DFT results

Formula & System & Functional & Transition-state interatomic distance of the Si–Ge bond made in the reaction [Å] & Transition-state interatomic distance of the Cl–Ge bond made in the reaction [Å] & d(Si–Cl) at the TS (bond cleaved) [Å] & Lower bound on the imaginary frequency of the transition state [cm-1] \\
\hline
H/Si(001)-(2×1), H-covered everywhere but the reaction site & reaction SiCl4(g) → SiCl3* + Cl* (dissociative adsorption) at neighbouring atoms of two dimers in one row (bare Ge and bare Ge), A = 2.36 nm² per surface cell & r2SCAN+rVV10 & 2.87 & 3.53 & 2.07 & 76 \\